First-principles data

When ZrTaSiSn (No. 156) is calculated with PET-MAD-S 1.6 (machine-learned potential), the lowest Γ-point phonon frequency excluding acoustic modes (imaginary reported as negative) is 42.59 cm^-1.

We ran PET-OMat-S (machine-learned potential) on SnZn2SeS2 (C2/m) and found that its lowest Γ-point phonon frequency excluding acoustic modes (imaginary reported as negative) is -98.89 cm^-1.

We ran SevenNet-l3i5 (machine-learned potential) on Rh5NiAl6 (No. 65) and found that its lowest Γ-point phonon frequency excluding acoustic modes (imaginary reported as negative) is 88.46 cm^-1.

When ScOs2Ge2 (No. 139) is calculated with MACE-MPA-0 (machine-learned potential), the lowest Γ-point phonon frequency excluding acoustic modes (imaginary reported as negative) is 52.02 cm^-1.

We ran MACE-MPA-0 (machine-learned potential) on Ti2AuAg (No. 25) and found that its lowest Γ-point phonon frequency excluding acoustic modes (imaginary reported as negative) is 64.12 cm^-1.

We ran r2SCAN meta-GGA on Li3N (P6/mmm) (remark: doubtful: two programs disagree under PBEsol) and found that its lowest Γ-point phonon frequency excluding acoustic modes (imaginary reported as negative) is -32.56 cm^-1.

We ran PET-OMAD-S (machine-learned potential) on Cu2PbS3 (No. 9) and found that its lowest Γ-point phonon frequency excluding acoustic modes (imaginary reported as negative) is 38.05 cm^-1.

We ran PET-MAD-S 1.6 (machine-learned potential) on CaSr2PdO5 (No. 71) and found that its lowest Γ-point phonon frequency excluding acoustic modes (imaginary reported as negative) is -349.7 cm^-1.

We ran PET-MAD-S 1.6 (machine-learned potential) on Cs6H4ClF (C2/m) and found that its lowest Γ-point phonon frequency excluding acoustic modes (imaginary reported as negative) is 30.88 cm^-1.

When Ru3Ge (No. 225) is calculated with r2SCAN meta-GGA (remark: doubtful), the lowest Γ-point phonon frequency excluding acoustic modes (imaginary reported as negative) is 174.2 cm^-1.

When K3BrI2 (No. 44) is calculated with GGA-PBEsol, the lowest Γ-point phonon frequency excluding acoustic modes (imaginary reported as negative) is 17.59 cm^-1, the mean electronic dielectric constant ε_∞ is 2.210 and the n_avg (long-wavelength limit, mean over directions) is 1.487.

When PbBi3O7 (No. 20) is calculated with MACE-MPA-0 (machine-learned potential), the lowest Γ-point phonon frequency excluding acoustic modes (imaginary reported as negative) is -59.86 cm^-1.

We ran SevenNet-0 (machine-learned potential) on Eu2SiN2O2 (No. 164) and found that its lowest Γ-point phonon frequency excluding acoustic modes (imaginary reported as negative) is 71.34 cm^-1.

We ran vdW-DF-cx on a nanosheet of GeSeTe (+0.5% biaxial strain in its plane) and found that its lowest Γ-point phonon frequency excluding acoustic modes (imaginary reported as negative) is 80.77 cm^-1.

We ran GGA-PBEsol on hafnium silicon selenide (No. 129) and found that its lowest Γ-point phonon frequency excluding acoustic modes (imaginary reported as negative) is 96.60 cm^-1.

We ran GGA-PBEsol on Ti2Nb2WRu3 (P4mm) and found that its lowest Γ-point phonon frequency excluding acoustic modes (imaginary reported as negative) is 64.32 cm^-1.